Simulation summary

| crystal | symmetry | functional | remark | enthalpy of mixing ΔH_mix from the Cmcm end members RbLiI2 and KLiI2 [meV/atom] |
|---|---|---|---|---|
| orthorhombic KRbLi2I4 | Amm2 | PBEsol | doubtful: the cell and its end members may not have kept one structure | 0.940 |